Computed values

Within DFT-r2SCAN, HfZrNi6 [P63/mmc] is found to have a C_abs/V of a small sphere in water (400–700 nm) of 7.9 μm²/μm³ and a C_abs/V of a small sphere in water (700–1350 nm) of 2.0 μm²/μm³. MnIn2Cl4 [Pbam] was studied in DFT-HSE06, where its calculated bandgap equals 1.92 eV. rhombohedral Zr2CoZn3 intermetallic [R-3m] was studied in DFT-r2SCAN, where its total magnetic moment per atom equals 0.04 μB/atom. Within DFT-r2SCAN, monoclinic ordered CuGaTe0.5S1.5 [C2] is found to have an average Cu Bader charge of 0.46 e, an average Ga Bader charge of 1.13 e, an average Te Bader charge of -0.46 e and an average S Bader charge of -0.91 e. orthorhombic CaPd2Sn intermetallic [Pmmn] was studied in DFT-r2SCAN, where its unscreened free-electron (Drude) plasma energy equals 4.95 eV, its minimum unscreened plasma energy over polarizations equals 3.11 eV, its lowest plasmon energy equals 11.39 eV, its Q_LSP (−ε′/ε″) at 633 nm equals 0.64, its percentage of solar radiation absorbed by an opaque slab equals 40 % and its daylight transmittance of a 10 nm film equals 43 %. Within DFT-HSE06, monoclinic Cu2(CH4N2S)(CN)2 [P2_1] is found to have a calculated bandgap of 3.19 eV. Within DFT-r2SCAN, monoclinic AuCuS3Se [P2_1/m] is found to have a volume of 20.3 Å3/atom. Within DFT-r2SCAN, monoclinic copper gold germanide Cu2Au6Ge [C2/m] is found to have an absorptive part of the interband relative permittivity at 3 eV of 9.0 and an absorptive part of the interband relative permittivity at 5 eV of 5.5.